indium(III) antimonide-IV in Cmcm, No. 63, (001) surface plane
functional: RPBE
remark: relaxed again to a c axis 6% longer than its try's
ΔE_CO* (RPBE): -0.02 eV
ΔE_COOH* (RPBE): 0.14 eV
difference in adsorption energies ΔΔE_ads(CO − COOH) at the RPBE level: -0.16 eV

GaRh3Ti2 in C2/m, No. 12, (001) surface plane
functional: RPBE
ΔE_CO* (RPBE): -0.97 eV

RhCu2SiSe4 in I-42m, No. 121, (101) surface plane
functional: RPBE
ΔE_CO* (RPBE): -1.34 eV

BiSnGa in I4mm, No. 107, (001) surface plane
functional: RPBE
remark: relaxed again to a c axis 7% longer than its try's
ΔE_CO* (RPBE): -0.03 eV
ΔE_COOH* (RPBE): 0.09 eV
difference in adsorption energies ΔΔE_ads(CO − COOH) at the RPBE level: -0.13 eV